Computed values

* reaction of MoOCl4 with H2O2 to form MoO(OOH)Cl3 and HCl in the gas phase: ωB97X-D3(BJ) distance between the newly bonded Mo and O atoms in the first product 1.93 Å, Mayer's bond order for the new molybdenum-oxygen bond in the first-listed product 1.30, Hirshfeld stockholder charge on the first product's molybdenum atom 0.82 e, new H–Cl bond length in the second product 1.28 Å, H-Cl Mayer BO (bond formed, product 2) 0.99
* Zn_Co at the Σ11 (113)[1-10] symmetric tilt grain boundary in CaF2-type CoSi2, most stable site, solute coverage of 1 atom per 0.94 nm²: r2SCAN nearest Si neighbor distance of the Zn solute 2.47 Å, nearest Co neighbor distance of the Zn solute 2.57 Å, V_Vor(Zn solute) 14.7 Å³
* clean β-Si3N4(10-10) slab, surface N atom (bonded to 3 Si; 2.0 Å below the adsorbate-free surface's top heavy atom; N-Si 1.74 to 1.77 Å) beside reacted HfCl4 (split into Cl2Hf (on N and Si) and 2 × Cl (on Si)), 0.76 nm⁻² coverage: r2SCAN on r2SCAN+rVV10 geometries (remark: other products may be lower) Bader atomic charge q(N) in the electronic ground state -2.31 e, net Bader charge of the core-ionized nitrogen atom, core-hole charge included -1.73 e
* GeO2 model cluster GeCl(OH)2-OGeH3 at the second intermediate of its germanium–oxygen bond cleavage by HF in aqueous medium, 3 further explicit waters, etchant at 1 mol/L, associative path; at this point: adduct: ωB97M-V/SMD//B3LYP-D4 Ge–O(leaving group) Wiberg bond index 0.45, intrinsic atomic orbital (IAO) charge on the Ge center 1.62 e, IAO-derived partial atomic charge on the O being displaced -0.79 e, Wiberg bond order (WBO) of the new germanium–fluorine bond 0.51
* amorphous phase of InGaZnO4 (270 K/ps quench), Zn atom (bonded to 4 O; 2.67 Å from the defect) at interstitial H (charge +1; as a hydroxyl; nearest metals In at 2.5 Å, Zn at 2.5 Å, Zn at 2.7 Å, Zn at 2.7 Å and In at 2.7 Å): r2SCAN (remark: such values missed their lab check; a learned potential made the glass) nuclear quadrupole coupling constant C_Q of ⁶⁷Zn 25.7 MHz, asymmetry parameter of the nuclear quadrupole interaction 0.55
* removal of a neutral OH fragment from Hf(OH)3⁺ in vacuum to leave Hf(OH)2⁺: ωB97M-V//ωB97X-D3(BJ) (remark: not checked against measurements) ΔE of dissociation at 0 K 5.62 eV
* gaseous Ru(PhEt)(dmbd), PhEt: ethylbenzene, dmbd: 2,3-dimethylbutadiene: ωB97M-V//PBE0-D3(BJ) ground-spin-state multiplicity 1
* second intermediate in the aqueous cleavage of the Si-N bond of Si(NH2)F2-NH2 (a cluster model of silicon nitride) by acid hydrolysis with H3O⁺, 3 further explicit waters, etchant at 1 mol/L, associative path; at this point: adduct: B3LYP-D4/C-PCM distance between the central Si and the leaving N 1.964 Å, Si-O bond length (entering group) 1.672 Å, entering group–reaction centre–leaving group bond angle 86 °